DFT-PBEsol run on Cs2SiF6 (space group Fm-3m) finished: static dielectric constant κ = 5.7
DFT-PBE run on InGaPAs (space group P3m1), -2% [0001] uniaxial strain finished: calculated minimum direct band gap = 0.243 eV
DFT-PBEsol run on Ag₂NiSn (space group P4/nmm), -3% isotropic strain within the (001) plane finished: (001) out-of-plane strain = 5.530 %
DFT-PBEsol run on Pb₂SnSSe₂ (space group Immm) finished: lattice parameter along the a axis = 4.222 Å, unit-cell parameter b = 6.001 Å, unit-cell parameter c = 12.70 Å, volumetric mass density = 7.461 g/cc, mean nearest-neighbour distance = 2.953 Å
DFT-PBEsol run on hcp Rh (space group P6₃/mmc) (remark: without LO-TO splitting) finished: highest-frequency Γ mode without LO–TO splitting = 253 cm-1
SevenNet-0 (machine-learned potential) run on In₄PAsSb₂ (space group Aem2) finished: mean atomic volume = 32.0 Å³ per atom
r2SCAN+rVV10 run on ordered W₀.₅Mo₀.₅Te₂ (space group P3m1) (remark: doubtful: it includes the strain energy of another functional's geometry) finished: energy relative to the P3̄m1 ordering = -0.017 meV per atom
DFT-PBE run on AlV (space group P6̄m2), +0.75% isotropic strain within the (0001) plane finished: mean atomic volume = 14.7 Å³ per atom
DFT-PBE run on ordered SnS₀.₅Se₀.₅ (space group Pmm2), +1.5% [001] uniaxial strain finished: maximum first-shell Sn–neighbour separation r_max = 3.292 Å, strain averaged over the two transverse directions = -0.354 %
MACE-MPA-0+D3(BJ) (machine-learned potential) run on ScSi₂TaO₈ (space group I4̄m2), +1% [001] uniaxial strain finished: strain energy = 1.245 meV per atom, uniaxial stress (+ tensile, − compressive) = 3.744 GPa
DFT-PBEsol run on Nb₅MoN₆ (space group P6̄m2), -1.6% isotropic strain within the (0001) plane finished: mean atomic volume = 10.3 Å³ per atom
PET-OMat-S (machine-learned potential) run on ordered Ge₀.₅Sn₂.₅N₄ (space group I4̄) finished: C44 = 75.78 GPa, Poisson's ratio (Hill) = 0.288, empirically predicted hardness HV = 6.776 GPa
DFT-PBE run on TiNbN₂ (space group P4/mmm), +1% [110] uniaxial strain finished: lattice parameter along the a axis = 3.082 Å, unit-cell parameter c = 4.328 Å, volumetric mass density = 6.816 g/cc, mean nearest-neighbour distance = 2.164 Å, minimum distance from Ti to its nearest neighbors = 2.164 Å, maximum first-shell Ti–neighbour separation r_max = 2.192 Å
DFT (LDA) run on Sc2InGaO6 (space group Cm) finished: conduction-band effective mass = 0.41 m0
DFT-PBE run on AlTaO₄ (space group C2/m), +1.5% isotropic strain within the (001) plane finished: maximum first-shell O–neighbour separation r_max = 2.175 Å, (001) out-of-plane strain = -0.846 %
PET-MAD-S 1.6 (machine-learned potential) run on Ti₄Ge₃C (space group P4̄3m) finished: mean atomic volume = 21.0 Å³ per atom